Pd (Fm-3m), in shear on (111) along [11-2], other stresses relaxed by r²SCAN (remark: a lower, probably false magnetic state was set aside) => lowest phonon frequency at 17.5% shear strain (small-supercell wavevectors, translational modes excluded, negative if imaginary) 1.64 THz
orthorhombic NiSi (Pnma), MnP-type cell with c > a > b, balanced biaxial tensile strain in (010), normal direction unconstrained by r²SCAN => lowest phonon frequency at 2.5% biaxial strain (small-supercell wavevectors, translational modes excluded, negative if imaginary) 3.65 THz
cubic Al3Sc (Pm-3m), L12 structure, in shear on (111) along [11-2], other stresses relaxed by r²SCAN => lowest phonon frequency at 17.5% shear strain (small-supercell wavevectors, translational modes excluded, negative if imaginary) 1.41 THz
cubic CaF2 (Fm-3m), cubic fluorite, shear plane (001), shear direction [100], all other σij = 0 by r²SCAN => lowest phonon frequency at 21% shear strain (small-supercell wavevectors, translational modes excluded, negative if imaginary) -0.53 THz